Simulation summary

* amorphous phase of HfO₂, one Ar atom, at the migration bottleneck of one glass model, inside a ring with 5 Hf and 5 O members, centred 1.59 Å from the nearest atom before gas insertion, tightest contact 2.48 Å from guest Ar to host O: rev-vdW-DF2 on r2SCAN+rVV10 geometries (remark: not checked against measurements; a learned potential made the glass; bonds of the glass change; a lower path may be missing) permeation barrier (highest point on the lowest-barrier path through the glass, relative to the free gas) 5.42 eV, diffusion barrier (highest point on the lowest-barrier path through the glass, relative to the lowest-energy site) 3.07 eV
* the reaction SiHCH3* → CH3* + SiH* on Ni/Si-terminated NiSi(111): r2SCAN+rVV10//rev-vdW-DF2 (remark: the same calculation in rev-vdW-DF2 missed its lab check) E_a from the adsorbed reactant 0.87 eV
* the aqueous oxidation of the Si-Si bond of Si(SiH3)(OH)2-SiH3 (a cluster model of silicon) by H2O2 with HF, 3 further explicit waters, etchant at 1 mol/L, its parts already together, multistep oxidation: B3LYP-D4/C-PCM (remark: this method missed its lab check) free energy difference at 25 °C between the two points that fix the ωB97M-V barrier (upper minus lower) 77.7 kJ mol⁻¹
* α-quartz SiO₂, Sn-B pair (SnSi–BSi), charge 0, spin 1/2, about C1 symmetry, nucleus: B with 4 O at 1.40 to 1.50 Å, part of the defect, 1.5 Å from the atom with the most spin: HSE06 e²qQ/h for ¹¹B 1.21 MHz, η_Q 0.75, net unpaired spin inside the atomic Voronoi polyhedron -0.016 electrons, s-projected spin magnetization within the atom's PAW sphere -0.004 electrons, site-projected net spin of p character (PAW sphere) -0.012 electrons
* acetic acid adsorbed on TiN(111), with a full layer of O in the places of the next N, and H on one O in three, associative (non-dissociative) adsorption at 1.08 nm⁻²: r2SCAN+rVV10 (remark: not checked against measurements; an idealized termination) adsorption energy (negative if bound) -0.97 eV
* ZnGaInO₄ (P2/m, No. 10), Si-Li pair (SiGa–LiZn), Ga and Zn ordered in rows, charge 0, atom: O with 1 Si at 1.64 Å, 1 Ga at 1.95 Å and 1 Li at 2.19 Å, 1.6 Å from the defect: r²SCAN O Bader charge q (ground state) -1.52 e, change in O Bader charge relative to the perfect crystal -0.22 e
* diamond cubic Si (Fd-3m), Ir on Si's site, charge 0, spin 1/2, about C3v symmetry, nucleus: Si with 4 Si at 2.35 to 2.36 Å, 6.01 Å from the atom with the most spin, mean of 3 alike: PBEsol on HSE06 geometries net unpaired spin inside the atomic Voronoi polyhedron 0.018 electrons
* CH₃ adlayer on the Ni-terminated δ-Ni₂Si(100) surface (lattice parameters b < a < c), slab area 1.05 × 10⁻¹⁴ cm² per cell: rev-vdW-DF2 (remark: not checked against measurements; the surface itself rearranges) coverage-averaged adsorption energy at 11.5/nm², per adsorbate, negative when stable -1.47 eV